Computed values

Crystal  Space group  Functional  Result
Y2Zn3Al  Fmmm  r²SCAN  unscreened Drude plasma energy 4.21 eV; smallest principal Drude plasma energy ħω_p 4.07 eV; lowest plasmon energy ħω_pl 13.46 eV; −Re(ε)/Im(ε) at a wavelength of 633 nm 0.50; α_s (opaque sample) 41 %; luminous transmittance T_lum for a 10 nm thin film 45 %
Nb6PtAg  Pm-3  r²SCAN  unscreened Drude plasma energy 3.35 eV; lowest plasmon energy ħω_pl 16.38 eV; −Re(ε)/Im(ε) at a wavelength of 633 nm 0.22; α_s (opaque sample) 32 %; luminous transmittance T_lum for a 10 nm thin film 13 %; mean imaginary part of the interband dielectric function from 800 to 2500 nm 71